Calculations on CsK2Tl3I6 [C2/m] with r2SCAN+rVV10 yield a minimum Tl–I interatomic distance of 3.41 angstrom, a minimum K–I interatomic distance of 3.49 angstrom and a minimum Cs–I interatomic distance of 3.69 angstrom.
Calculations on monoclinic Ru2GdCe2 [#15] with r²SCAN yield a minimum Ce–Ru interatomic distance of 2.29 angstrom and a minimum Gd–Ru interatomic distance of 3.06 angstrom.
With r2SCAN+U, we obtain for monoclinic Fe2CdTl3F9 [#5] a minimum Fe–F interatomic distance of 2.01 angstrom, a minimum Cd–F interatomic distance of 2.21 angstrom and a minimum Tl–F interatomic distance of 2.93 angstrom.
With r2SCAN+rVV10, we obtain for Mg6SnBi2 [Immm] a minimum Mg–Sn interatomic distance of 2.87 angstrom, a minimum Mg–Bi interatomic distance of 2.99 angstrom and a dNN(Mg–Mg) of 2.99 angstrom.
Calculations on tetragonal Ga4YCa3 [#123] with r²SCAN yield a minimum Y–Ga interatomic distance of 3.09 angstrom and a minimum Ca–Ga interatomic distance of 3.14 angstrom.
With r²SCAN, we obtain for rhombohedral Cu2SrCs2H6 [#166] a minimum Cu–H interatomic distance of 1.61 angstrom, a minimum Sr–H interatomic distance of 2.45 angstrom and a minimum Cs–H interatomic distance of 3.16 angstrom.
Calculations on trigonal ZnLi2Rb3F9 [#164] with r²SCAN yield a minimum Li–F interatomic distance of 1.88 angstrom, a minimum Zn–F interatomic distance of 1.91 angstrom and a minimum Rb–F interatomic distance of 2.89 angstrom.
Calculations on YNi4Sn [F-43m] with r²SCAN yield a dNN(Ni–Ni) of 2.46 angstrom, a minimum Ni–Sn interatomic distance of 2.90 angstrom and a minimum Y–Ni interatomic distance of 2.90 angstrom.
With r²SCAN, we obtain for orthorhombic Pd2TiZr3 [#65] a minimum Zr–Pd interatomic distance of 2.78 angstrom and a minimum Zr–Ti interatomic distance of 2.87 angstrom.
Calculations on monoclinic AmNa2O3 [#15] with r²SCAN yield a minimum Am–O interatomic distance of 2.18 angstrom and a minimum Na–O interatomic distance of 2.37 angstrom.
With r²SCAN, we obtain for orthorhombic EuLa2B2N4 [#71] a minimum B–N interatomic distance of 1.46 angstrom, a minimum La–N interatomic distance of 2.53 angstrom and a minimum Eu–N interatomic distance of 2.72 angstrom.
Calculations on hexagonal GaNb4C2Sb [#187] with r²SCAN yield a minimum Nb–C interatomic distance of 2.21 angstrom, a minimum Nb–Ga interatomic distance of 2.82 angstrom and a minimum Nb–Sb interatomic distance of 2.89 angstrom.
Calculations on trigonal BiPbTlCl6 [#163] with r2SCAN+rVV10 yield a minimum Bi–Cl interatomic distance of 2.72 angstrom, a minimum Pb–Cl interatomic distance of 2.89 angstrom and a minimum Tl–Cl interatomic distance of 3.16 angstrom.
With r²SCAN, we obtain for orthorhombic CdS2O4As2F12 [#43] a minimum S–O interatomic distance of 1.44 angstrom, a minimum As–F interatomic distance of 1.71 angstrom and a minimum Cd–F interatomic distance of 2.28 angstrom.
Calculations on orthorhombic AlPt3Sr3 [#63] with r²SCAN yield a minimum Pt–Al interatomic distance of 2.55 angstrom, a dNN(Pt–Pt) of 2.78 angstrom and a minimum Sr–Pt interatomic distance of 3.02 angstrom.
Calculations on Li2TlInS4 [I-4] with r²SCAN yield a minimum Li–S interatomic distance of 2.43 angstrom, a minimum In–S interatomic distance of 2.47 angstrom and a minimum Tl–S interatomic distance of 2.55 angstrom.
With r2SCAN+rVV10, we obtain for tetragonal EuCsBrCl2 [#127] a minimum Eu–Cl interatomic distance of 2.82 angstrom, a minimum Eu–Br interatomic distance of 2.99 angstrom and a minimum Cs–Cl interatomic distance of 3.57 angstrom.
With r²SCAN, we obtain for Ti4CoRh3 [P4/mmm] a minimum Ti–Co interatomic distance of 2.58 angstrom and a minimum Ti–Rh interatomic distance of 2.66 angstrom.
With r²SCAN, we obtain for rhombohedral UPaLi2O6 [#148] a minimum Li–O interatomic distance of 1.94 angstrom, a minimum U–O interatomic distance of 2.16 angstrom and a minimum Pa–O interatomic distance of 2.19 angstrom.
With r²SCAN, we obtain for Nb2V3Mn [P63/mmc] a minimum V–Mn interatomic distance of 2.46 angstrom and a minimum Nb–V interatomic distance of 2.85 angstrom.
With r²SCAN, we obtain for monoclinic Ti8CN2 [#12] a minimum Ti–N interatomic distance of 2.04 angstrom and a minimum Ti–C interatomic distance of 2.09 angstrom.
With r2SCAN+U, we obtain for monoclinic ZnCuGe2O6 [#15] a minimum Ge–O interatomic distance of 1.73 angstrom, a minimum Cu–O interatomic distance of 1.91 angstrom and a minimum Zn–O interatomic distance of 2.04 angstrom.
Calculations on rhombohedral Sn2Ag2Mg2Ba [#166] with r²SCAN yield a minimum Ag–Sn interatomic distance of 2.83 angstrom, a minimum Mg–Ag interatomic distance of 2.87 angstrom and a minimum Ba–Sn interatomic distance of 3.60 angstrom.
With r2SCAN+rVV10, we obtain for rhombohedral Sc3CeNa3Se8 [#166] a minimum Sc–Se interatomic distance of 2.72 angstrom, a minimum Ce–Se interatomic distance of 2.84 angstrom and a minimum Na–Se interatomic distance of 2.97 angstrom.